Crystal, Symmetry, System, Functional, Remark, Result
K2Po, Fm-3m, -, r2SCAN, doubtful, mh* (harmonic average over directions) 2.275 m0
TaBa2As3, Cmcm, -, r2SCAN, -, volume per atom 29 A^3/atom
ZrCoSi, Pnma, "(010) surface, 7.6 Å film", PBEsol, -, computed energy gap 0.0 eV
Sn2CdPbSe2S2, C2/m, -, PBEsol, -, elastic Debye temperature θD 223.5 K
CuMg7O8, P4/mmm, "neutral O vacancy (site 1 of 4), 64-atom cell, chemical potentials of the pure elements", r2SCAN, -, defect formation enthalpy ΔHf 6.1 eV
V4C2PS, P-6m2, "(11-20) surface plane, 6.1 Å thin film", PBEsol, -, avg. NN distance rNN 2.028 Å; slab thickness between the outermost nuclei 7.403 Å; min. internuclear distance 1.908 Å
In2TlScCl6, R3, "Mg replacing Tl, 1-in-4 replacement", PBEsol, -, net spin magnetic moment per cell 1 Bohr magnetons; maximum local spin moment 0.214 Bohr magnetons
Ra2CaBi2, Cc, "Sr substituting for Ra (5-fold site), 1 in 12", r2SCAN, -, lattice constant a 5.244 Å; b-axis lattice constant 19.51 Å; unit cell dimension c 9.119 Å; mean dopant-site bond length (CN = 5) 3.646 Å; lattice volume change on a per-atom basis -1.172 %